Calculated properties

| Crystal | Symmetry | System | Method | Remark | Result |
|---|---|---|---|---|---|
| Si | - | chromium-zinc pair (Cr_i–Zn_Si), in its lowest form at each charge | DD-r2SCAN | - | transition level ε(+/0) measured from the VBM 0.42 eV; ∂(ε(+1/0) − E_VBM)/∂P 0 meV/GPa; pressure coefficient of the (+1/0) transition level relative to the conduction band, as depth below the CBM -17 meV/GPa |
| InP (indium phosphide) | - | vacancy-magnesium pair (Vac_P–Mg_In), in its lowest form at each charge | DD-r2SCAN | - | transition level ε(2+/0) measured from the VBM 0.41 eV; ∂(ε(+2/0) − E_VBM)/∂P -107 meV/GPa; pressure coefficient of the (+2/0) transition level relative to the conduction band, as depth below the CBM 194 meV/GPa |
| monoclinic HfO2 | - | tungsten-silicon pair (W_Hf–Si_Hf), in its lowest form at each charge | DD-r2SCAN | its two charges lie on unlike sites or axes; not checked against measurements | transition level ε(+/0) measured from the VBM 4.21 eV; ∂(ε(+1/0) − E_VBM)/∂P 16 meV/GPa; pressure coefficient of the (+1/0) transition level relative to the conduction band, as depth below the CBM -8 meV/GPa |
| hexagonal GeO2 | - | hydrogen-aluminum pair (H_i–Al_Ge), in its lowest form at each charge | DD-r2SCAN | not checked against measurements | transition level ε(+/0) measured from the VBM 1.86 eV; ∂(ε(+1/0) − E_VBM)/∂P 14 meV/GPa; pressure coefficient of the (+1/0) transition level relative to the conduction band, as depth below the CBM 34 meV/GPa |
| 4H-SiC | - | oxygen-magnesium pair (O_C–Mg_Si), in its lowest form at each charge | DD-r2SCAN | not checked against measurements | transition level ε(+/0) measured from the VBM 0.51 eV; ∂(ε(+1/0) − E_VBM)/∂P 0 meV/GPa; pressure coefficient of the (+1/0) transition level relative to the conduction band, as depth below the CBM 3 meV/GPa |
| bixbyite In2O3 | Ia-3, #206 | vacancy-zinc pair (Vac_In–Zn_In), on the In site with 6 O neighbours at a mean 2.18 Å and the In site with 6 O neighbours at a mean 2.19 Å, net spin 4 μB at charge +2 and 3 μB at charge +1 | HSE | the same atoms are lower as another defect; the spin is unsure; the host itself traps this carrier about as well | transition level ε(2+/+) measured from the VBM 0.43 eV; transition level ε(2+/+) measured down from the CBM 2.17 eV |
| zircon (ZrSiO4) | - | phosphorus at the silicon position, net spin 1 μB at charge -2 and 0 μB at charge -3, in a metastable form at charge -3 | HISS | one charge is never the lowest (negative U); this method missed its lab check | transition level ε(2-/3-) measured from the VBM 6.99 eV; transition level ε(2-/3-) measured down from the CBM 0.43 eV |
| tetragonal BaTiO3 | P4mm, #99 | platinum at the titanium position | r2SCAN with HSE06 band edges | the perfect host is probably unstable at 0 K; not converged with the cell's size; spin-orbit coupling matters here, and is left out; less sure for a partly filled d or f shell; a charge may not be stable; the host's gap is unsure | transition level ε(3+/2+) measured from the VBM 0.60 eV; transition level ε(3+/2+) measured down from the CBM 2.70 eV |